First-principles data

crystal; symmetry; functional; result
CaLaCuTe3; Cmcm; r2SCAN + SOC; r2SCAN-calculated gap including spin-orbit effects 0.84 eV
Li4TeO5; P-1; r2SCAN; "G 59.5 GPa; Young's modulus of elasticity 144 GPa; Poisson's ratio 0.21; ρ 4.29 g/cc; bulk modulus under hydrostatic loading 81.0 GPa; universal elastic anisotropy (AU) 1.7"
La6CuAg; #139; r2SCAN; DOS at EF 0.95 per eV per atom
RuRhGa2; #225; r2SCAN; "real part of the dielectric function at 633 nm 4.7; absorptive part ε2 of the complex permittivity for 633 nm light 12"
CaMgRh2Ge2; P4mm; r2SCAN; "real part of the dielectric function at 633 nm 3.1; absorptive part ε2 of the complex permittivity for 633 nm light 16"
Na2MgPo2; #72; r2SCAN+rVV10; mean atomic volume 32.6 A^3/atom
manganolangbeinite (K2Mn2(SO4)3); -; HSE06; calculated band gap 6.01 eV
C12H12NaO12Tb; #20; r2SCAN+rVV10 shifted to the HSE06 gap; "refractive index n (λ → ∞) 1.68; high-frequency relative permittivity 2.82; refractive index at 589 nm 1.71; optical anisotropy Δn in the long-wavelength limit 0.205; Δn(589 nm) 0.243; Abbe no. 26"